compound, case, method, remark, C_Q(¹⁷O) [MHz]
amorphous In-Zn oxide (In:Zn = 1:1), "O atom (bonded to 3 In and 1 Zn; 3.05 Å from the defect) at an O vacancy holding one H (charge +1; as H on metal; the missing O was bonded to 3 In; nearest metals In at 1.9 Å, In at 2.3 Å, In at 2.6 Å, Zn at 3.3 Å and Zn at 3.3 Å)", LAK on r2SCAN geometries, such values missed their lab check; a learned potential made the glass; includes a lasting rearrangement of the glass, -2.30